tetragonal SrScPt$_2$In (space group No. 119), $\mathrm{Zr_{Sc}}$, 1 in 5 by r²SCAN → substitution energy 0.53 eV
tetragonal Hf$_2$TaNi (space group No. 123) by rev-vdW-DF2 (remark: doubtful: it includes the strain energy of another functional's geometry) → energy of formation -0.19 eV/atom